Calculated properties

## β-Si3N4 (P63/m), Mg on Si's site next to interstitial O, charge -2
r²SCAN results
remark: such values missed their lab check
initial-state N 1s BE shift vs. pristine bulk (one atom, 1.5 Å from defect center): 0.02 eV
N 1s core-electron binding energy shift ΔCEBE referenced to defect-free bulk (initial-state model, mean of 2 atoms at a distance of 2.2 Å from the defect centre): -2.80 eV
Si 2p core-electron binding energy shift ΔCEBE referenced to defect-free bulk (initial-state model, mean of 2 atoms at a distance of 2.7 Å from the defect centre): -0.97 eV
initial-state N 1s BE shift vs. pristine bulk (one atom, 2.9 Å from defect center): -2.54 eV
Si 2p core-electron binding energy shift ΔCEBE referenced to defect-free bulk (initial-state model, mean of 2 atoms at a distance of 3.0 Å from the defect centre): -1.46 eV
Si 2p core-electron binding energy shift ΔCEBE referenced to defect-free bulk (initial-state model, mean of 2 atoms at a distance of 3.1 Å from the defect centre): -1.46 eV

## Ga1 N1, N-site vacancy paired with a Sn substitutional on Ga, charge +2
r²SCAN results
remark: such values missed their lab check
N 1s core-electron binding energy shift ΔCEBE referenced to defect-free bulk (initial-state model, mean of 3 atoms at a distance of 2.6 Å from the defect centre): 0.96 eV
initial-state N 1s BE shift vs. pristine bulk (one atom, 3.1 Å from defect center): 1.04 eV
N 1s core-electron binding energy shift ΔCEBE referenced to defect-free bulk (initial-state model, mean of 3 atoms at a distance of 3.3 Å from the defect centre): 0.97 eV
N 1s core-electron binding energy shift ΔCEBE referenced to defect-free bulk (initial-state model, mean of 2 atoms at a distance of 3.7 Å from the defect centre): 0.99 eV
N 1s core-electron binding energy shift ΔCEBE referenced to defect-free bulk (initial-state model, mean of 2 atoms at a distance of 3.9 Å from the defect centre): 0.98 eV